crystal & method & result \\
\hline
La$_2$O$_2$Te(101) covered by W$_2$C(101) & r2SCAN+rVV10 & shortest interatomic distance across the interface 1.99 angstrom; potential step due to the interface dipole 3.29 eV \\
ZrSiO$_4$(100) covered by TaC(100) & r2SCAN+rVV10 & shortest interatomic distance across the interface 2.18 angstrom; potential step due to the interface dipole -0.404 eV \\
CaF$_2$(111) covered by NiSi$_2$(111), lattice match 3 & r2SCAN+rVV10 & shortest interatomic distance across the interface 1.82 angstrom; potential step due to the interface dipole 1.74 eV \\
trigonal GeO$_2$(10-11) covered by Au(111) & r2SCAN+rVV10 & shortest interatomic distance across the interface 2.15 angstrom \\